[DFT (r2SCAN)] m-HfO2, interstitial ruthenium (Ru_i), total magnetization (μB): 0 for q = 0, 1 for q = -1, metastable minimum for q = 0 (remark: a lower electronic state was found; one charge is never the lowest (negative U); the host also self-traps holes; such values missed their lab check): emission width at 0 K (hole capture at charge -1) = 0.47 eV
[DD-r²SCAN] alpha-quartz SiO2 [P3221], substitutional scandium on the silicon site (Sc_Si), total magnetization (μB): 2 for q = +1, 1 for q = 0, metastable minimum for q = +1 (remark: the same atoms are lower as another defect; such values missed their lab check): emission width at 0 K (electron capture at charge +1) = 0.78 eV
[DFT (r2SCAN)] 4H-SiC [P63mc], interstitial H, net spin 1 μB at charge 0 and 0 μB at charge -1, in a metastable form at charge -1 (remark: one charge is never the lowest (negative U); such values missed their lab check): emission width at 0 K (electron capture at charge 0) = 0.48 eV
[hybrid DFT (HSE06)] β-Si3N4 [P63/m], Os on Si's site, net spin 2 μB at charge -4 and 1 μB at charge -5, in a metastable form at charge -4 (remark: one charge is never the lowest (negative U); an unsure charge correction; such values missed their lab check): emission width at 0 K (electron capture at charge -4) = 0.52 eV, emission width at 0 K (hole capture at charge -5) = 0.50 eV
[HISS] diamond cubic Si [Fd-3m], Co on Si's site, net spin 2 μB at charge -1 and 3 μB at charge -2 (remark: such values missed their lab check): emission width at 0 K (electron capture at charge -1) = 0.13 eV, emission width at 0 K (hole capture at charge -2) = 0.13 eV
[DD-r²SCAN] wurtzite AlN [P63mc], C on N's site, net spin 1 μB at charge +4 and 0 μB at charge +3 (remark: it has rearranged away from the named sites; one charge is never the lowest (negative U); a lower electronic state was found; an unsure charge correction; such values missed their lab check): emission width at 0 K (electron capture at charge +4) = 0.57 eV
[DD-r²SCAN] wurtzite GaN, arsenic–vacancy defect pair (As_N–V_Ga), N↑ − N↓ equivalent to 0 μB at q = -1 and 1 μB at q = -2 (remark: the same atoms are lower as another defect; a lower electronic state was found; one charge is never the lowest (negative U); such values missed their lab check): emission width at 0 K (hole capture at charge -2) = 0.35 eV
[DD-r²SCAN] β-Ga2O3 [C2/m], Pt on Ga's site, on the Ga site with 6 O neighbours at a mean 2.00 Å, net spin 1 μB at charge 0 and 0 μB at charge -1 (remark: a lower electronic state was found; the host also self-traps holes; such values missed their lab check): emission width at 0 K (hole capture at charge -1) = 0.57 eV